Calculated properties

* C-type Y$_{2}$O$_{3}$, substitutional titanium impurity at the yttrium site, charge +2, spin 1/2, on the Y site with 6 O at a mean 2.28 Å, about C1 symmetry, nucleus: Y with 6 O at 2.21 to 2.40 Å, 2.25 Å from the atom with the most spin: HSE06 (remark: the isotropic part lacks core polarization) principal ⁸⁹Y hyperfine value (smallest in size) 8.18 MHz, principal ⁸⁹Y hyperfine value (middle in size) 8.35 MHz, principal ⁸⁹Y hyperfine value (largest in size) 8.72 MHz
* ZrSiO4 (I41/amd), P on Si's site next to Y on Zr's site, charge +1, spin 1/2, about Cs symmetry, nucleus: Y with 8 O at 2.20 to 2.50 Å, part of the defect, 2.5 Å from the atom with the most spin: HSE06 (remark: the isotropic part lacks core polarization) principal ⁸⁹Y hyperfine value (smallest in size) 2.44 MHz, principal ⁸⁹Y hyperfine value (middle in size) 2.52 MHz, principal ⁸⁹Y hyperfine value (largest in size) 2.59 MHz
* monoclinic HfO$_{2}$, hydrogen–yttrium defect pair ($\mathrm{H_{i}}$–$\mathrm{Y_{Hf}}$), charge -1, spin 1/2, about C1 symmetry, nucleus: Y with 7 O at 2.15 to 2.35 Å and 1 H at 2.73 Å, part of the defect, 4.23 Å from the atom with the most spin: HSE06 (remark: hardly checked against measurements for such a metal; this charge is never the stable one; the isotropic part lacks core polarization) principal ⁸⁹Y hyperfine value (smallest in size) 0.02 MHz, principal ⁸⁹Y hyperfine value (middle in size) 0.04 MHz, principal ⁸⁹Y hyperfine value (largest in size) -0.06 MHz
* w-AlN, yttrium–silicon defect pair ($\mathrm{Y_{Al}}$–$\mathrm{Si_{Al}}$), charge 0, spin 1/2, about C1 symmetry, nucleus: Y with 5 N at 2.15 to 2.92 Å, part of the defect, 2.96 Å from the atom with the most spin: HSE06 (remark: the isotropic part lacks core polarization) principal ⁸⁹Y hyperfine value (smallest in size) -17.5 MHz, principal ⁸⁹Y hyperfine value (middle in size) -19.1 MHz, principal ⁸⁹Y hyperfine value (largest in size) -48.8 MHz